Simulation summary

DFT-r2SCAN gives CaTlBi2 (P4/mmm) a density of 9.04 g/cm^3, a formation energy with respect to competing phases of 38 meV/atom, a cohesive energy of the solid of 2.62 eV atom⁻¹ and a density of states at the Fermi level of 0.36 per eV per atom.